Computed values

Task: estimate the r²SCAN shifted to the HSE06 gap result for hexagonal SrSb₂O₆ (strontium metaantimonate) (P6₃/mcm, no. 193).
Answer: long-wavelength refractive index 1.78, electronic dielectric constant 3.16, index of refraction at 589 nm 1.80, double refraction at long wavelengths 0.045, Δn at 589 nm 0.048 and Vd 47

Task: estimate the r²SCAN shifted to the HSE06 gap result for orthorhombic CaPtO₃ (Pnma, no. 62).
Answer: long-wavelength refractive index 2.78, electronic dielectric constant 7.72, index of refraction at 589 nm 3.14, double refraction at long wavelengths 0.138, Δn at 589 nm 0.225 and direct optical absorption onset E_onset at 1 μm⁻¹ 2.37 eV

Q: What does r²SCAN+U shifted to the HSE06 gap give for monoclinic NiCo₃(PO₄)₄ (Pm, no. 6)?
A: The long-wavelength refractive index is 2.19, the electronic dielectric constant is 4.78, the index of refraction at 589 nm is 2.49, the double refraction at long wavelengths is 0.389, the Δn at 589 nm is 0.743 and the direct optical absorption onset E_onset at 1 μm⁻¹ is 1.70 eV.

Task: estimate the r²SCAN shifted to the HSE06 gap result for monoclinic Rb₂KPaO₄ (P2/m, no. 10).
Answer: long-wavelength refractive index 1.78, electronic dielectric constant 3.18, index of refraction at 589 nm 1.82, double refraction at long wavelengths 0.114, Δn at 589 nm 0.121 and Vd 36

Q: What does r²SCAN+U shifted to the HSE06 gap give for orthorhombic CoInGaO₄ (Imma, no. 74)?
A: The long-wavelength refractive index is 1.98, the electronic dielectric constant is 3.92, the index of refraction at 589 nm is 2.03, the double refraction at long wavelengths is 0.026, the Δn at 589 nm is 0.028 and the direct optical absorption onset E_onset at 1 μm⁻¹ is 3.66 eV.

Task: estimate the r²SCAN+rVV10 shifted to the HSE06 gap result for Bi3SbSe3 (P21/m).
Answer: long-wavelength refractive index 6.08, electronic dielectric constant 37.0, index of refraction at 589 nm 2.67, double refraction at long wavelengths 0.986, Δn at 589 nm 1.006 and direct optical absorption onset E_onset at 1 μm⁻¹ 0.87 eV

Task: estimate the r²SCAN shifted to the HSE06 gap result for tetragonal Li₂TiGeO₅ (P4/nmm, no. 129).
Answer: long-wavelength refractive index 1.83, electronic dielectric constant 3.35, index of refraction at 589 nm 1.86, double refraction at long wavelengths 0.081, Δn at 589 nm 0.084 and Vd 42

Task: estimate the r²SCAN shifted to the HSE06 gap result for orthorhombic NaPtAlO₄ (Imma, no. 74).
Answer: long-wavelength refractive index 2.09, electronic dielectric constant 4.35, index of refraction at 589 nm 2.15, double refraction at long wavelengths 0.275, Δn at 589 nm 0.313 and Vd 22